* TiAu8 (space group I4/mmm, tetragonal): MACE-MPA-0 (machine-learned potential) lowest Γ-point phonon frequency excluding acoustic modes (imaginary reported as negative) 44.44 cm^-1
* Pb3CdSe2Te2 (space group R-3m): SevenNet-0 (machine-learned potential) lowest Γ-point phonon frequency excluding acoustic modes (imaginary reported as negative) 33.54 cm^-1
* CdHgSeTe (space group P3m1, trigonal): Stillinger-Weber (force field) lowest Γ-point phonon frequency excluding acoustic modes (imaginary reported as negative) 23.16 cm^-1
* TiRuPt2Si5 (space group P3m1, trigonal): PET-OMat-S (machine-learned potential) lowest Γ-point phonon frequency excluding acoustic modes (imaginary reported as negative) 54.57 cm^-1